DFT results

Compound, System, Method, Remark, Result
InGaZnO4 in a low-density amorphous state at 5.24 g/cm³, "H atom (neighbours Zn at 1.68 Å (which has 2 O), In at 1.90 Å (4 O); nearest O at 2.78 and 2.80 Å) at an O vacancy holding one H (charge 0; as H on metal; the missing O was bonded to 1 In and 2 Zn; nearest metals Zn at 1.9 Å, In at 2.4 Å, Zn at 2.9 Å, Ga at 3.1 Å and Ga at 3.4 Å)", HSE06 on r2SCAN geometries, a learned potential made the glass; the structure isn't a minimum in HSE06; this form is never the stable one in HSE06, s-channel spin population in the atom's projector augmented-wave sphere 0.010 electrons
amorphous In-Ga-Zn oxide (In:Ga:Zn = 1:3:6), "Zn atom (neighbours O at 1.92, 1.95 and 2.00 Å; nearest metal Zn at 2.93 Å; 1.85 Å from the defect) at an O vacancy (charge +1; the missing O was bonded to 1 Ga and 3 Zn; nearest metals Ga at 1.8 Å, Zn at 1.9 Å, Zn at 2.1 Å, Zn at 2.6 Å and Zn at 3.3 Å)", DFT-r2SCAN, a learned potential made the glass; this form is never the stable one in HSE06, s-channel spin population in the atom's projector augmented-wave sphere 0.030 electrons; p-electron spin moment of the atom within its PAW sphere 0.037 electrons; atomic d spin population ρ_d within the PAW radius 0.010 electrons
amorphous InGaZnO_x (In/Ga/Zn molar ratio 1/3/2), "Zn atom (neighbours O at 1.90, 1.99, 2.03 and 2.09 Å; nearest metal Ga at 3.03 Å; 4.69 Å from the defect) at an O vacancy holding one H (charge 0; as H on metal; the missing O was bonded to 1 In, 1 Ga and 1 Zn; nearest metals Zn at 1.9 Å, In at 2.2 Å, Ga at 2.9 Å, Zn at 3.3 Å and Zn at 3.7 Å)", DFT-r2SCAN, a learned potential made the glass; this form is never the stable one in HSE06, s-channel spin population in the atom's projector augmented-wave sphere 0.003 electrons; p-electron spin moment of the atom within its PAW sphere 0.003 electrons; atomic d spin population ρ_d within the PAW radius 0.002 electrons
amorphous In-Zn oxide (In:Zn = 5:1), "In atom (neighbours O at 2.06, 2.09, 2.13, 2.16 and 2.35 Å; nearest metal In at 3.24 Å; 2.16 Å from the defect) at an O vacancy (charge +1; the missing O was bonded to 3 In; nearest metals In at 1.8 Å, In at 2.0 Å, In at 2.2 Å, In at 3.6 Å and In at 3.6 Å)", DFT-r2SCAN, a learned potential made the glass; this form is never the stable one in HSE06, s-channel spin population in the atom's projector augmented-wave sphere -0.001 electrons; p-electron spin moment of the atom within its PAW sphere 0.007 electrons; atomic d spin population ρ_d within the PAW radius 0.010 electrons
amorphous InGaZnO_x (In/Ga/Zn molar ratio 5/1/6), "Zn atom (neighbours O at 1.99, 1.99, 2.00 and 2.05 Å; H at 1.96 Å; nearest metal Ga at 2.77 Å; 1.96 Å from the defect) at an O vacancy holding two H (charge +1; as two H on metals; the missing O was bonded to 4 Zn; nearest metals Zn at 1.8 Å, Zn at 1.9 Å, Zn at 1.9 Å, Zn at 2.1 Å and Ga at 3.5 Å)", LAK on r2SCAN geometries, a learned potential made the glass; the structure isn't a minimum in HSE06; this form is never the stable one in HSE06, s-channel spin population in the atom's projector augmented-wave sphere -0.002 electrons; p-electron spin moment of the atom within its PAW sphere 0.001 electrons; atomic d spin population ρ_d within the PAW radius 0.024 electrons
Ga2O3 with an amorphous structure, "O atom (neighbours Ga at 1.86 Å (which has 3 O), Ga at 1.89 Å (4 O), Ga at 2.05 Å (5 O); 1.7 Å from the defect) at an O vacancy (charge +1; the missing O was bonded to 3 Ga; nearest metals Ga at 1.7 Å, Ga at 1.7 Å, Ga at 1.8 Å, Ga at 3.7 Å and Ga at 3.7 Å)", LAK on r2SCAN geometries, a learned potential made the glass; this form is never the stable one in HSE06, s-channel spin population in the atom's projector augmented-wave sphere 0.008 electrons; p-electron spin moment of the atom within its PAW sphere 0.079 electrons